Calculated properties

At the r2SCAN+rVV10 level, CdClF in P4/nmm shows an energy of formation of -1.92 eV per atom.

At the r2SCAN+rVV10 level, ZnGeTeO6 in P312 shows an energy of formation of -1.52 eV per atom.